Simulation summary

Task: estimate the rev-vdW-DF2//r²SCAN+rVV10 result for the reaction HfCp2Me2 → Hf(C5H5)2Me* + Me* (HfCp2Me2 = bis(cyclopentadienyl)dimethylhafnium) at a full inhibitor layer of 3-hexyne (bound by hexyne → C6H9* + ½ H2; 3.4 per nm²), less one molecule per cell, on clean tungsten (110) surface (supercell area of 1.48 nm²) (remark: not checked against measurements; from a constrained structure, not a true saddle).
Answer: transition-state energy (relative to the separated reactants) 2.14 eV, activation barrier (from the adsorbed state) 2.81 eV and shift of the transition-state energy by the inhibitor (inhibited less uninhibited surface, each at its best site) 4.02 eV

Task: estimate the ωB97M-V//r²SCAN+rVV10 result for the reaction Mg* + 2 F* + 2 H2(g) → Mg vacancy + MgH2(g) + 2 HF(g) at a top Mg atom (originally bonded to 5 F) on MgF2(110) surface (cell area 1.58 nm²) (remark: r2SCAN+rVV10 missed its lab check on which materials etch).
Answer: overall reaction energy per atom removed 9.22 eV

Task: estimate the ωB97X-D3(BJ) result for gaseous ZnF(NH2)⁺ (doublet, cation of: amidofluorozinc).
Answer: Zn-F distance 1.710 Å, Zn-N distance 1.922 Å and F-Zn-N angle 180 degrees

Task: estimate the scalar-relativistic r²SCAN result for a free pair of neutral tin and mercury atoms (lowest-energy electronic state found).
Answer: energy of the next electron configuration found above the lowest (0.4 Å apart) 0.05 eV, energy of the next electron configuration found above the lowest (0.6 Å apart) 0.41 eV, energy of the next electron configuration found above the lowest (1.2 Å apart) 0.88 eV, energy of the next electron configuration found above the lowest (1.3 Å apart) 0.49 eV, energy of the next electron configuration found above the lowest (1.8 Å apart) 0.96 eV and energy of the next electron configuration found above the lowest (2 Å apart) 0.95 eV